Task: estimate the DSH result for Zn₂LaBiO₆ (R3̄).
Answer: calculated E_g 4.38 eV

Task: estimate the optB88-vdW result for LaPtPb₂Si (I4mm).
Answer: calculated E_g 0.00 eV

Task: estimate the HISS result for cubic KMnCl₃.
Answer: calculated E_g 6.32 eV

Q: What does GW (G0W0@PBEsol) give for Hf₂PtS₂Se₄ (Cm) (-2% [001] uniaxial strain)?
A: The calculated E_g is 1.45 eV.

Task: estimate the GW (G0W0@r²SCAN) result for Ba4Sr3MgGe4 (Pm) (on the lattice of Ba4Sr3MgSi4).
Answer: calculated E_g 0.44 eV

Task: estimate the PBE0 result for Cu₂SnS₂Te (Imm2).
Answer: calculated E_g 1.47 eV

Q: What does hybrid DFT (HSE06) give for Re₂AlGaSi₂ (P2₁/m)?
A: The calculated E_g is 0.98 eV.

Task: estimate the DFT (LDA) result for C16H10CdN4S4 (C2).
Answer: calculated E_g 2.47 eV

Q: What does hybrid DFT (HSE06) give for YGaI₂Cl₂ (P1̄) ((001)-plane biaxial strain: +2%, cell clamped out of plane)?
A: The calculated E_g is 2.66 eV.

Task: estimate the HSE06+D3 result for C28H26Si2 (P-1).
Answer: calculated E_g 1.63 eV

Q: What does vdW-DF-cx give for Hf2Mn2Zn (Immm)?
A: The calculated E_g is 0.00 eV.

Task: estimate the PBEsol+D3(BJ) result for Mg₃LiCu₂ (P4/mmm) (using the Mg₃LiAg₂ cell parameters).
Answer: calculated E_g 0.00 eV

Q: What does HISS give for Ba2PtHgN (P4/mmm)?
A: The calculated E_g is 0.00 eV.

Task: estimate the hybrid DFT (HSE06) result for SrHfTeO6 (P312) (on the lattice of SrPtTeO6).
Answer: calculated E_g 5.14 eV

Task: estimate the hybrid DFT (HSE06) result for NaGaO₂ (R3̄m) (using the AgGaO₂ cell parameters).
Answer: calculated E_g 2.68 eV

Q: What does GW (G0W0@r²SCAN) give for Cu4CoSi2S7 (C2) (remark: not the ground state)?
A: The calculated E_g is 1.44 eV.

Q: What does HISS give for Ca₂WTiO₆ (C2/m)?
A: The calculated E_g is 0.00 eV.

Task: estimate the B1WC result for PbHfS₃ (R3c) (-2.4% (0001) biaxial strain).
Answer: calculated E_g 1.79 eV

Q: What does hybrid DFT (HSE06) give for PtZrMoSe₆ (P3m1)?
A: The calculated E_g is 0.00 eV.

Task: estimate the rVV10 result for Bi₂GaSbTe₆ (Pm) (Pm chemical order, 50% hetero-pairs) (remark: doubtful: the cells may differ in a second way, such as a distortion that only some of them made, so their differences needn't come from the stated change).
Answer: calculated E_g 0.00 eV

Task: estimate the HISS result for ScPt₅Sb (P4/mmm).
Answer: calculated E_g 0.00 eV

Task: estimate the WC result for Au₂CdSiSe₂Te₂ (Fmm2).
Answer: calculated E_g 0.00 eV

Q: What does DFT-PBEsol give for L12 VPd₃ (+1.5% [001] uniaxial strain)?
A: The calculated E_g is 0.00 eV.

Q: What does PBEsol+SOC give for LiCo3C (Pm-3m)?
A: The calculated E_g is 0.00 eV.

Task: estimate the DFT (r2SCAN) result for SiC (P3m1).
Answer: calculated E_g 0.00 eV
Measurements on SiC (4H, P63mc) find a band gap of 3.26 eV (indirect).

Q: What does r²SCAN+D3(BJ) give for HfS2 (P-3m1) (on the lattice of PtS2)?
A: The calculated E_g is 0.27 eV.
Experimentally, unstrained HfS2 (C6) has a band gap of 1.96 eV (indirect).

Task: estimate the hybrid DFT (HSE06) result for Pu₄BiSb₃ (Pm3̄m).
Answer: calculated E_g 0.00 eV

Task: estimate the hybrid DFT (HSE06) result for Mg2P2O7 (P21/c).
Answer: calculated E_g 7.53 eV

Task: estimate the HISS result for Ti₂MnNi₂CoAl₂ (P4̄m2).
Answer: calculated E_g 0.00 eV

Task: estimate the hybrid DFT (HSE06) result for WCr3P6Sb2 (Cm) (remark: doubtful).
Answer: calculated E_g 0.24 eV

Task: estimate the rSCAN result for Na3LiS4 (Amm2).
Answer: calculated E_g 2.13 eV

Q: What does hybrid DFT (HSE06) give for double perovskite Ba₂CuOsO₆ (-4.5% (001) biaxial strain) (remark: doubtful)?
A: The calculated E_g is 0.00 eV.